amorphous In-Zn mixed oxide with a molar In-to-Zn ratio of 2:1, O atom (bonded to 3 In and 1 Zn; 2.80 Å from the defect) at an O vacancy (charge +2; the missing O was bonded to 3 In; nearest metals In at 2.0 Å, In at 2.5 Å, In at 3.4 Å, In at 3.5 Å and In at 3.7 Å) | LAK on r2SCAN geometries (remark: such values missed their lab check; a learned potential made the glass) | ¹⁷O NMR quadrupolar coupling parameter C_Q: 2.28 MHz
amorphous In-Ga mixed oxide with a molar In-to-Ga ratio of 2:1, O atom (bonded to 1 In and 2 Ga; 1.75 Å from the defect) at an O vacancy holding one H (charge +1; as H on metal; the missing O was bonded to 1 In and 2 Ga; nearest metals In at 1.6 Å, Ga at 1.9 Å, Ga at 3.2 Å, In at 3.2 Å and Ga at 3.3 Å) | r²SCAN (remark: such values missed their lab check; a learned potential made the glass; includes a lasting rearrangement of the glass) | ¹⁷O NMR quadrupolar coupling parameter C_Q: 5.67 MHz | electric field gradient asymmetry parameter: 0.23
non-crystalline In–Ga–Zn oxide with [In]:[Ga]:[Zn] = 3:1:2, O atom (bonded to 2 In, 1 Ga and 1 Zn; 2.83 Å from the defect) at interstitial H (charge -1; as a hydroxyl; nearest metals Ga at 2.3 Å, In at 2.6 Å, In at 2.8 Å, In at 2.8 Å and Ga at 3.0 Å) | r²SCAN (remark: such values missed their lab check; a learned potential made the glass; it may ionize in a larger cell; metals trap two of the electrons, and in HSE06 such forms are almost never as stable as charge +1) | ¹⁷O NMR quadrupolar coupling parameter C_Q: 2.86 MHz | electric field gradient asymmetry parameter: 0.52
amorphous In-Ga oxide (In:Ga = 1:1), O atom (bonded to 2 In and 2 Ga at 1.87 to 2.47 Å), defect-free, quenched sample 8 | r²SCAN (remark: such values missed their lab check; a learned potential made the glass) | ¹⁷O NMR quadrupolar coupling parameter C_Q: -3.43 MHz | electric field gradient asymmetry parameter: 0.71
non-crystalline In–Ga–Zn oxide with [In]:[Ga]:[Zn] = 1:4:1, O atom (bonded to 2 In and 1 Ga at 1.86 to 2.23 Å), quenched, defect-free, sample ID 4 | r²SCAN (remark: such values missed their lab check; a learned potential made the glass) | ¹⁷O NMR quadrupolar coupling parameter C_Q: 4.80 MHz | electric field gradient asymmetry parameter: 0.57
amorphous In-Ga-Zn oxide (In:Ga:Zn = 4:1:1), O atom (neighbours Ga at 1.88 Å (which has 4 O), Ga at 1.96 Å (4 O), Zn at 2.15 Å (3 O), In at 2.16 Å (5 O); 2.33 Å from the defect) at an O vacancy (charge 0; the missing O was bonded to 2 In, 1 Ga and 1 Zn; nearest metals Zn at 1.7 Å, Ga at 2.0 Å, In at 2.4 Å, In at 2.6 Å and Ga at 3.2 Å) | LAK on r2SCAN geometries (remark: such values missed their lab check; a learned potential made the glass) | ¹⁷O NMR quadrupolar coupling parameter C_Q: 2.46 MHz | electric field gradient asymmetry parameter: 0.35
non-crystalline In–Ga–Zn oxide with [In]:[Ga]:[Zn] = 2:3:1, O atom (bonded to 3 In and 1 Zn; 2.73 Å from the defect) at an O vacancy holding two H (charge 0; as two H on metals; the missing O was bonded to 1 In and 2 Ga; nearest metals Ga at 2.0 Å, In at 2.1 Å, Ga at 2.5 Å, In at 3.0 Å and Ga at 3.4 Å) | r²SCAN (remark: such values missed their lab check; a learned potential made the glass) | ¹⁷O NMR quadrupolar coupling parameter C_Q: -1.67 MHz | electric field gradient asymmetry parameter: 0.56
non-crystalline In–Ga–Zn oxide with [In]:[Ga]:[Zn] = 1:3:6, O atom (bonded to 1 Ga and 3 Zn; 3.25 Å from the defect) at interstitial H (charge -1; as a hydroxyl; nearest metals Ga at 2.5 Å, Zn at 2.7 Å, Ga at 2.8 Å, Zn at 2.9 Å and In at 2.9 Å) | r²SCAN (remark: such values missed their lab check; a learned potential made the glass; metals trap two of the electrons, and in HSE06 such forms are almost never as stable as charge +1; includes a lasting rearrangement of the glass) | ¹⁷O NMR quadrupolar coupling parameter C_Q: -2.88 MHz | electric field gradient asymmetry parameter: 0.28
amorphous In-Zn oxide (In:Zn = 5:1), O atom (bonded to 3 In; to 4 In without the defect; 2.83 Å from the defect) at an O vacancy with one H 2.8 Å away (charge -1; as H on metal; the missing O was bonded to 2 In and 1 Zn; the metals nearest to the vacant site are In at 1.8 Å, Zn at 1.9 Å, In at 2.5 Å, Zn at 2.7 Å and In at 3.6 Å) | LAK on r2SCAN geometries (remark: such values missed their lab check; a learned potential made the glass; it may ionize in a larger cell; metals trap two of the electrons, and in HSE06 such forms are almost never as stable as charge +1) | ¹⁷O NMR quadrupolar coupling parameter C_Q: 3.19 MHz
amorphous In-Ga mixed oxide with a molar In-to-Ga ratio of 1:2, O atom (bonded to 1 In and 2 Ga at 1.87 to 2.17 Å), quenched, defect-free, sample ID 8 | r²SCAN (remark: such values missed their lab check; a learned potential made the glass) | ¹⁷O NMR quadrupolar coupling parameter C_Q: 3.65 MHz | electric field gradient asymmetry parameter: 0.40
non-crystalline In–Ga–Zn oxide with [In]:[Ga]:[Zn] = 1:1:2, O atom (bonded to 1 Ga and 2 Zn; 3.31 Å from the defect) at an O vacancy (charge +2; the missing O was bonded to 2 Ga and 1 Zn; nearest metals Zn at 2.6 Å, Ga at 2.9 Å, Ga at 3.0 Å, Zn at 3.1 Å and Zn at 3.2 Å) | HSE06 on r2SCAN geometries (remark: such values missed their lab check; a learned potential made the glass; includes a lasting rearrangement of the glass) | ¹⁷O NMR quadrupolar coupling parameter C_Q: 4.60 MHz
amorphous Ga-Zn mixed oxide with a molar Ga-to-Zn ratio of 1:2, O atom (bonded to 2 Ga and 2 Zn; 3.93 Å from the defect) at interstitial H (charge -1; as H on metal; nearest metals Zn at 1.7 Å, Zn at 1.7 Å, Zn at 2.6 Å, Ga at 2.7 Å and Zn at 2.7 Å) | r²SCAN (remark: such values missed their lab check; a learned potential made the glass; usually not the lowest form at this charge) | ¹⁷O NMR quadrupolar coupling parameter C_Q: 3.06 MHz | electric field gradient asymmetry parameter: 0.64
In2O3 in the amorphous state, O atom (bonded to 4 In; 3.24 Å from the defect) at interstitial H (charge +1; as a hydroxyl; nearest metals In at 2.7 Å, In at 2.7 Å, In at 2.7 Å, In at 3.2 Å and In at 3.8 Å) | LAK on r2SCAN geometries (remark: such values missed their lab check; a learned potential made the glass; the structure isn't a minimum in HSE06) | ¹⁷O NMR quadrupolar coupling parameter C_Q: 1.37 MHz
non-crystalline In–Ga–Zn oxide with [In]:[Ga]:[Zn] = 10:1:1, O atom (bonded to 2 In and 1 Ga; 2.83 Å from the defect) at an O vacancy holding one H (charge +1; as H on metal; the missing O was bonded to 3 In and 1 Ga; nearest metals Ga at 1.9 Å, In at 2.3 Å, In at 2.5 Å, In at 2.8 Å and In at 3.5 Å) | HSE06 on r2SCAN geometries (remark: such values missed their lab check; a learned potential made the glass) | ¹⁷O NMR quadrupolar coupling parameter C_Q: -3.48 MHz
amorphous InGaZnO4 (cooled at 270 K/ps), O atom (bonded to 1 Ga and 2 Zn; 3.95 Å from the defect) at interstitial H (charge +1; as a hydroxyl; nearest metals Zn at 2.3 Å, Zn at 2.5 Å, Ga at 2.7 Å, Ga at 3.0 Å and In at 3.0 Å) | r²SCAN (remark: such values missed their lab check; a learned potential made the glass) | ¹⁷O NMR quadrupolar coupling parameter C_Q: 3.87 MHz | electric field gradient asymmetry parameter: 0.66
amorphous In-Ga-Zn oxide (In:Ga:Zn = 2:1:1), O atom (bonded to 1 In, 2 Ga and 1 Zn; 3.82 Å from the defect) at an O vacancy holding one H (charge -1; as H on metal; the missing O was bonded to 1 In and 2 Ga; nearest metals Ga at 1.9 Å, Ga at 2.0 Å, In at 2.3 Å, In at 3.0 Å and Zn at 3.5 Å) | HSE06 on r2SCAN geometries (remark: such values missed their lab check; a learned potential made the glass; it may ionize in a larger cell; metals trap two of the electrons, and in HSE06 such forms are almost never as stable as charge +1) | ¹⁷O NMR quadrupolar coupling parameter C_Q: -2.68 MHz